First-principles data

According to r2SCAN+rVV10, Nb/1T-SnS₂ monolayer (single adatom) has a shortest adatom–S bond length at the global-minimum site of 2.34 angstrom, a had at the global-minimum site (zero at the clean surface's outermost atom) of -0.06 angstrom, a Bader charge in the ground-state adsorption site of 1.48 e and an absolute Hirshfeld spin moment of the adatom at its most stable site of 0.33 μ_B.